MgTiO3, As incorporated on the O sublattice in a sheet, 1 in 18
functional: DFT (PBEsol)
remark: doubtful
EA: 3.21 eV

AuIn2 [Fm-3m], Si substituting for In, 1 in 16
functional: r2SCAN meta-GGA
substitutional energy: 1.16 eV

MgZn4Te5 [Cm], neutral Te vacancy (site 4 of 5), 30-atom cell, from the pure elements
functional: r2SCAN+D3(BJ)
remark: doubtful: it includes the strain energy of another functional's geometry
energy of formation: 3.50 eV

MgGeO3 (001) surface [C2/m], 11.8 Å film
functional: DFT (PBE)
EA: 4.49 eV